DFT results

isolated neutral O–Ca diatomic system, interaction energy as a fraction of the bare internuclear repulsion, lowest state identified / scalar-relativistic r2SCAN (remark: not checked against measurements) / screening function χ at an internuclear separation of 0.8 Å: 0.0250 / screening function χ at an internuclear separation of 0.9 Å: 0.0157 / screening function χ at an internuclear separation of 1 Å: 0.00985 / screening function χ at an internuclear separation of 1.1 Å: 0.00595 / screening function χ at an internuclear separation of 1.2 Å: 0.00314 / screening function χ at an internuclear separation of 1.3 Å: 0.000948